DFT results

1. Hg3SSe2 (C2/c, monoclinic): DFT (r2SCAN) hole eff. mass (directional harmonic avg.) 0.696 mₑ
2. ordered In0.25Ga0.25Al0.5Sb (Amm2, orthorhombic): LAK hole eff. mass (directional harmonic avg.) 0.146 mₑ
3. CdSbO2Cl (P21/m, monoclinic): OFR2 hole eff. mass (directional harmonic avg.) 1.172 mₑ
4. Y2CuAgSe4 (Cm): DFT (PBEsol) hole eff. mass (directional harmonic avg.) 0.360 mₑ, G_VRH 22.21 GPa, Hill Young's modulus EH 58.21 GPa, highest zone-center phonon frequency of the computed cell 215.0 cm⁻¹, YCuSe2–YAgSe2 mixing energy (C2/m endmembers as reference) 19.61 meV per atom, ν_VRH 0.310
5. ordered Mg0.4Zn0.6S0.4Se0.6 (R3m, rhombohedral): DFT (PBEsol) hole eff. mass (directional harmonic avg.) 0.394 mₑ
6. LiCaSeCl (R3m, rhombohedral): TASK (remark: doubtful) hole eff. mass (directional harmonic avg.) 2.993 mₑ
7. cesium sodium sulfide CsNaS (R-3m, rhombohedral): hybrid DFT (HSE06) (remark: doubtful) hole eff. mass (directional harmonic avg.) 3.966 mₑ
8. Pb4HgSe3Te2 (R3m, rhombohedral): DFT (r2SCAN) hole eff. mass (directional harmonic avg.) 0.467 mₑ
9. calcium oxide CaO3 (Aea2, orthorhombic): DFT (LDA) hole eff. mass (directional harmonic avg.) 1.741 mₑ
10. BeCdGe2P4 (I-4, tetragonal): MS0 hole eff. mass (directional harmonic avg.) 0.272 mₑ
11. Ba3GaO4F (I4/mcm, tetragonal): vdW-DF3-opt2 hole eff. mass (directional harmonic avg.) 2.711 mₑ
12. GaAlBAs3 (P3m1, trigonal): DFT (PBEsol) (remark: doubtful: the gap is so narrow that the bands may be inverted) hole eff. mass (directional harmonic avg.) 0.140 mₑ
13. ordered GeAl1.5Ga0.5O4 (P1, triclinic): DFT (r2SCAN) (remark: doubtful) hole eff. mass (directional harmonic avg.) 2.171 mₑ
14. ordered Na0.5Li0.5HgI3 (Cm, monoclinic): r2SCAN+SOC hole eff. mass (directional harmonic avg.) 0.546 mₑ
15. Na2PdClBr3 (Amm2, orthorhombic): DFT (r2SCAN) (remark: doubtful) hole eff. mass (directional harmonic avg.) 2.179 mₑ
16. titanium palladium platinum germanide Ti4Pd3PtGe4 (P-43m, cubic): DFT (PBEsol) hole eff. mass (directional harmonic avg.) 0.787 mₑ, G_VRH 57.16 GPa, Hill Young's modulus EH 152.5 GPa, highest zone-center phonon frequency of the computed cell 280.8 cm⁻¹, TiPtGe–TiPdGe mixing energy (F-43m endmembers as reference) 0.721 meV per atom, ν_VRH 0.334
17. Na4AuIBrCl (P2/m, monoclinic): rMS-RPBEl (remark: doubtful) hole eff. mass (directional harmonic avg.) 0.889 mₑ
18. Cd3BeSeTe3 (R3m, rhombohedral): DFT (r2SCAN) hole eff. mass (directional harmonic avg.) 0.271 mₑ
19. CuAl3Sb2Te2 (P-4m2, tetragonal): DFT (PBEsol) hole eff. mass (directional harmonic avg.) 0.220 mₑ, G_VRH 26.87 GPa, Hill Young's modulus EH 69.41 GPa, elastic constant C11 97.58 GPa, elastic constant C12 25.53 GPa
20. sodium magnesium zirconium selenide Na2MgZrSe4 (P2/m, monoclinic): WC hole eff. mass (directional harmonic avg.) 0.407 mₑ
21. YZnNS (R-3m): HLE17 hole eff. mass (directional harmonic avg.) 1.567 mₑ
22. ordered YSc0.5In0.5N2 (Cmmm, orthorhombic): DFT (PBEsol) hole eff. mass (directional harmonic avg.) 0.367 mₑ, G_VRH 116.5 GPa, Hill Young's modulus EH 286.6 GPa, ν_VRH 0.230, longitudinal sound velocity vl (polycrystalline) 7.322 km s⁻¹
23. rubidium mercury bismuth bromide RbHgBiBr6 (P312, trigonal): LAK (remark: doubtful) hole eff. mass (directional harmonic avg.) 6.961 mₑ
24. MgPbSeS (P1, triclinic): rMS-RPBEl hole eff. mass (directional harmonic avg.) 0.771 mₑ